Simulation summary

We ran HSE06 on r2SCAN geometries on an O atom (bonded to 2 In, 1 Ga and 1 Zn at 1.85 to 2.32 Å) in amorphous InGaZnO4 with a low mass density of 5.53 g cm⁻³ (defect-free quenched configuration #5) (remark: such values missed their lab check; a learned potential made the glass; the sign means little, as η is near 1) and found that its oxygen-17 quadrupolar coupling C_Q is 2.46 MHz.